Calculated properties

gas-phase reaction VO(NH2)3 → VO(NH2)2 + NH2 by PBE0-D3(BJ) => reactant V-N distance to the leaving group 1.840 Å, total Wiberg-Mayer bond order to the leaving ligand 1.02, relaxed stretching force constant of the bond being broken 350 N/m, Bader charge of the leaving ligand in the reactant -0.45 e, electronic dissociation energy to frozen fragments 354 kJ/mol
gas-phase reaction VCl3(hmds) → VCl3 + hmds, hmds: bis(trimethylsilyl)amido by PBE0-D3(BJ) => reactant V-N distance to the leaving group 1.784 Å, total Wiberg-Mayer bond order to the leaving ligand 1.25, relaxed stretching force constant of the bond being broken 367 N/m, Bader charge of the leaving ligand in the reactant -0.25 e, electronic dissociation energy to frozen fragments 372 kJ/mol